Calculated properties

Compound & Space group & Functional & Mixing energy relative to Ga$_4$N$_2$PAs and Al$_4$N$_2$PAs in the I$\bar{4}$2m structure [meV/atom] \\
\hline
monoclinic AlAsGa$_3$N$_2$P & Cm & r²SCAN+SOC & -3.732 \\